DFT results

CrI<sub>2</sub>Cl (No. 12) by r2SCAN+U+rVV10 → number of electrons in occupied 3d states per Cr atom 4.6, barycentre of the filled part of the Cr 3d band referenced to the valence band edge E<sub>v</sub> -2.78 eV, number of electrons in occupied 5p states per I atom 5.2, barycentre of the filled part of the I 5p band referenced to the valence band edge E<sub>v</sub> -2.14 eV, number of electrons in occupied 3p states per Cl atom 5.4, barycentre of the filled part of the Cl 3p band referenced to the valence band edge E<sub>v</sub> -3.57 eV
C10H14CdN8O2 (P-1) by r2SCAN+rVV10 → number of electrons in occupied 4d states per Cd atom 9.9, barycentre of the filled part of the Cd 4d band referenced to the valence band edge E<sub>v</sub> -6.23 eV, number of electrons in occupied 2p states per C atom 2.5, barycentre of the filled part of the C 2p band referenced to the valence band edge E<sub>v</sub> -4.78 eV, number of electrons in occupied 2p states per O atom 4.7, barycentre of the filled part of the O 2p band referenced to the valence band edge E<sub>v</sub> -3.09 eV
ZnAgCuZr (No. 216) by r2SCAN → number of electrons in occupied 4d states per Zr atom 3.6, centre of gravity of the occupied Zr 4d states with respect to the Fermi energy -2.11 eV, number of electrons in occupied 3d states per Cu atom 9.7, centre of gravity of the occupied Cu 3d states with respect to the Fermi energy -3.11 eV, number of electrons in occupied 4d states per Ag atom 9.7, centre of gravity of the occupied Ag 4d states with respect to the Fermi energy -5.60 eV
AlCm<sub>3</sub>TiS<sub>7</sub> (No. 173) by r2SCAN → number of electrons in occupied 3p states per Al atom 1.6, Cm 6d orbital occupancy per atom 1.8, Cm 5f orbital occupancy per atom 7.2, center of gravity of occupied Cm 5f states relative to the valence band edge E<sub>v</sub> -3.93 eV, number of electrons in occupied 3d states per Ti atom 2.8, barycentre of the filled part of the Ti 3d band referenced to the valence band edge E<sub>v</sub> -2.11 eV
Pa<sub>3</sub>Sb<sub>4</sub> (No. 220) by r2SCAN+rVV10 → number of electrons in occupied 6d states per Pa atom 3.0, number of electrons in occupied 5f states per Pa atom 1.7, centre of gravity of the occupied Pa 5f states with respect to the Fermi energy -0.90 eV, number of electrons in occupied 5s states per Sb atom 1.4, centre of gravity of the occupied Sb 5s states with respect to the Fermi energy -9.50 eV, number of electrons in occupied 5p states per Sb atom 3.2
LiGeTaO<sub>5</sub> (No. 14) by r2SCAN → number of electrons in occupied 4s states per Ge atom 0.5, barycentre of the filled part of the Ge 4s band referenced to the valence band edge E<sub>v</sub> -7.21 eV, number of electrons in occupied 4p states per Ge atom 0.9, barycentre of the filled part of the Ge 4p band referenced to the valence band edge E<sub>v</sub> -4.06 eV, number of electrons in occupied 5d states per Ta atom 2.3, barycentre of the filled part of the Ta 5d band referenced to the valence band edge E<sub>v</sub> -3.63 eV
Tl3Cu3V2S8 (C2) by r2SCAN → number of electrons in occupied 6s states per Tl atom 1.9, barycentre of the filled part of the Tl 6s band referenced to the valence band edge E<sub>v</sub> -4.60 eV, number of electrons in occupied 6p states per Tl atom 0.8, number of electrons in occupied 3d states per Cu atom 9.6, barycentre of the filled part of the Cu 3d band referenced to the valence band edge E<sub>v</sub> -2.41 eV, number of electrons in occupied 3d states per V atom 3.8
RhDySr<sub>3</sub>O<sub>6</sub> (No. 167) by r2SCAN → number of electrons in occupied 5d states per Dy atom 1.3, barycentre of the filled part of the Dy 5d band referenced to the valence band edge E<sub>v</sub> -3.43 eV, number of electrons in occupied 4d states per Rh atom 7.3, barycentre of the filled part of the Rh 4d band referenced to the valence band edge E<sub>v</sub> -2.39 eV, number of electrons in occupied 2p states per O atom 5.1, barycentre of the filled part of the O 2p band referenced to the valence band edge E<sub>v</sub> -2.93 eV
KP<sub>7</sub> (No. 57) by r2SCAN+rVV10 → number of electrons in occupied 3p states per K atom 6.0, barycentre of the filled part of the K 3p band referenced to the valence band edge E<sub>v</sub> -14.38 eV, number of electrons in occupied 3p states per P atom 3.4, barycentre of the filled part of the P 3p band referenced to the valence band edge E<sub>v</sub> -4.01 eV
Co6RhIr (P-6m2) by r2SCAN → number of electrons in occupied 3d states per Co atom 7.7, centre of gravity of the occupied Co 3d states with respect to the Fermi energy -2.66 eV, number of electrons in occupied 4d states per Rh atom 8.4, centre of gravity of the occupied Rh 4d states with respect to the Fermi energy -3.01 eV, number of electrons in occupied 5d states per Ir atom 8.1, centre of gravity of the occupied Ir 5d states with respect to the Fermi energy -3.38 eV
Sc4HfCu5 (P4/mmm) by r2SCAN → number of electrons in occupied 3d states per Sc atom 2.0, centre of gravity of the occupied Sc 3d states with respect to the Fermi energy -1.93 eV, number of electrons in occupied 5d states per Hf atom 3.3, centre of gravity of the occupied Hf 5d states with respect to the Fermi energy -2.35 eV, number of electrons in occupied 3d states per Cu atom 9.7, centre of gravity of the occupied Cu 3d states with respect to the Fermi energy -3.43 eV
CsMnGa<sub>2</sub>(PO<sub>4</sub>)<sub>3</sub>·2H<sub>2</sub>O (No. 15) by r2SCAN+U → number of electrons in occupied 5p states per Cs atom 6.0, barycentre of the filled part of the Cs 5p band referenced to the valence band edge E<sub>v</sub> -6.71 eV, number of electrons in occupied 3d states per Mn atom 5.2, barycentre of the filled part of the Mn 3d band referenced to the valence band edge E<sub>v</sub> -1.73 eV, number of electrons in occupied 4s states per Ga atom 0.5, barycentre of the filled part of the Ga 4s band referenced to the valence band edge E<sub>v</sub> -8.65 eV
EuLiB<sub>3</sub>S<sub>6</sub> (No. 9) by r2SCAN → number of electrons in occupied 5d states per Eu atom 1.2, number of electrons in occupied 4f states per Eu atom 6.9, barycentre of the filled part of the Eu 4f band referenced to the valence band edge E<sub>v</sub> -0.07 eV, number of electrons in occupied 2p states per B atom 2.3, number of electrons in occupied 3p states per S atom 4.4, barycentre of the filled part of the S 3p band referenced to the valence band edge E<sub>v</sub> -4.57 eV
Mg2Ru5GaB2 (Pmc21) by r2SCAN → number of electrons in occupied 2p states per B atom 2.4, centre of gravity of the occupied B 2p states with respect to the Fermi energy -4.20 eV
C<sub>8</sub>H<sub>6</sub>F<sub>3</sub>N<sub>5</sub>O<sub>2</sub> (No. 2) by r2SCAN+rVV10 → number of electrons in occupied 2p states per N atom 3.4, barycentre of the filled part of the N 2p band referenced to the valence band edge E<sub>v</sub> -4.51 eV, number of electrons in occupied 2p states per F atom 5.1, barycentre of the filled part of the F 2p band referenced to the valence band edge E<sub>v</sub> -5.19 eV
HfPtIn (P-62c) by r2SCAN → number of electrons in occupied 5d states per Hf atom 2.9, centre of gravity of the occupied Hf 5d states with respect to the Fermi energy -2.69 eV, number of electrons in occupied 5d states per Pt atom 8.9, centre of gravity of the occupied Pt 5d states with respect to the Fermi energy -4.00 eV, number of electrons in occupied 5s states per In atom 1.1, centre of gravity of the occupied In 5s states with respect to the Fermi energy -6.63 eV
Al<sub>2</sub>Ag<sub>3</sub>La (No. 191) by r2SCAN → number of electrons in occupied 3p states per Al atom 2.4, centre of gravity of the occupied Al 3p states with respect to the Fermi energy -3.02 eV
Zn<sub>3</sub>Ag<sub>2</sub>Ba (No. 63) by r2SCAN → number of electrons in occupied 5p states per Ba atom 6.0, centre of gravity of the occupied Ba 5p states with respect to the Fermi energy -13.96 eV, number of electrons in occupied 4d states per Ag atom 9.9, centre of gravity of the occupied Ag 4d states with respect to the Fermi energy -5.14 eV, number of electrons in occupied 3d states per Zn atom 10, centre of gravity of the occupied Zn 3d states with respect to the Fermi energy -7.49 eV
La3Pt7Ag2 (R-3m) by r2SCAN → number of electrons in occupied 5d states per La atom 2.1, centre of gravity of the occupied La 5d states with respect to the Fermi energy -3.28 eV, number of electrons in occupied 4f states per La atom 0.2, centre of gravity of the occupied La 4f states with respect to the Fermi energy -2.52 eV, number of electrons in occupied 5d states per Pt atom 9.0, centre of gravity of the occupied Pt 5d states with respect to the Fermi energy -3.31 eV
Al<sub>3</sub>GaZn<sub>2</sub> (No. 194) by r2SCAN → number of electrons in occupied 3p states per Al atom 2.4, centre of gravity of the occupied Al 3p states with respect to the Fermi energy -4.64 eV
BiSr<sub>8</sub>Sb<sub>3</sub>I<sub>4</sub> (No. 166) by r2SCAN+rVV10 → number of electrons in occupied 5p states per Sb atom 5.0, barycentre of the filled part of the Sb 5p band referenced to the valence band edge E<sub>v</sub> -0.81 eV, number of electrons in occupied 5p states per I atom 5.7, barycentre of the filled part of the I 5p band referenced to the valence band edge E<sub>v</sub> -4.08 eV
V3Ge (P4/mmm) by r2SCAN → number of electrons in occupied 3d states per V atom 4.0, centre of gravity of the occupied V 3d states with respect to the Fermi energy -1.73 eV, number of electrons in occupied 4s states per Ge atom 1.3, centre of gravity of the occupied Ge 4s states with respect to the Fermi energy -9.90 eV, number of electrons in occupied 4p states per Ge atom 3.2, centre of gravity of the occupied Ge 4p states with respect to the Fermi energy -3.94 eV
Pd<sub>3</sub>Rh<sub>2</sub>Ti<sub>4</sub> (No. 12) by r2SCAN → number of electrons in occupied 3d states per Ti atom 2.8, centre of gravity of the occupied Ti 3d states with respect to the Fermi energy -2.21 eV, number of electrons in occupied 4d states per Rh atom 8.3, centre of gravity of the occupied Rh 4d states with respect to the Fermi energy -3.06 eV, number of electrons in occupied 4d states per Pd atom 9.2, centre of gravity of the occupied Pd 4d states with respect to the Fermi energy -3.79 eV
NpFeTlO<sub>6</sub> (No. 163) by r2SCAN+U → number of electrons in occupied 6s states per Tl atom 0.8, barycentre of the filled part of the Tl 6s band referenced to the valence band edge E<sub>v</sub> -5.58 eV, number of electrons in occupied 6p states per Tl atom 0.6, barycentre of the filled part of the Tl 6p band referenced to the valence band edge E<sub>v</sub> -3.46 eV, number of electrons in occupied 3d states per Fe atom 5.6, barycentre of the filled part of the Fe 3d band referenced to the valence band edge E<sub>v</sub> -5.55 eV